Crystal  Space group  Method  Heat of formation [eV per atom]
Ge3Te4  R-3m  r2SCAN+rVV10  -0.03
Sc2GeTe  R-3m  DFT (r2SCAN)  -1.20